Computed values

DFT-PBEsol gives a magnesium-for-platinum substitution in Cu3Au-type Pt₃V (1 in 24) a substitution energy E_sub of -0.20 eV.
DFT-PBEsol predicts that the (001) surface of Mg2CuAs2O8 (P-1) (18.6 Å film) has a largest local spin magnetic moment μ_spin of 0.624 μB.
optB88-vdW gives a tin-for-magnesium substitution (next to 12 Cu, 1 In and 3 Mg) in trigonal InCu₈Mg₃ (P3m1, No. 156) (1 in 9) a N(E) within ~0.4 eV of EF of 0.340 states/eV per atom.
LDA+U predicts that the (10-10) surface of CdCo2F6 (P-31m) (17.9 Å film) (remark: doubtful: it includes the strain energy of another functional's geometry) has a surface energy σ of 1.16 J/m².
DFT-PBEsol predicts that monoclinic ordered K₁.₅Na₀.₅AuBi (Pm, No. 6) has a polycrystalline shear modulus in the Voigt-Reuss-Hill approximation of 8.14 GPa, a VRH-averaged elastic modulus E of 21.33 GPa and a Poisson's ratio (Voigt–Reuss–Hill average) of 0.309.
MS-PBEl predicts that a (110) surface slab of Ir₄Mg (about 13 Å thick ({210} on the underlying cubic axes)) has a WF of 5.05 eV.
DFT-r2SCAN predicts that the (001) face of orthorhombic NaCuF₃ (sodium copper trifluoride) (Pnma, No. 62) (5.4 Å film) has a surface energy σ of 0.38 J/m².
DFT-PBEsol predicts that monoclinic SnCuAuAg (P2₁/m, No. 11) has a N(E) within ~0.2 eV of EF of 0.284 states/eV per atom, a polycrystalline shear modulus in the Voigt-Reuss-Hill approximation of 21.71 GPa, a VRH-averaged elastic modulus E of 61.05 GPa, a Poisson's ratio (Voigt–Reuss–Hill average) of 0.406, a polycrystalline P-wave velocity of 3.396 km/s and a polycrystalline shear wave velocity of 1.352 km/s.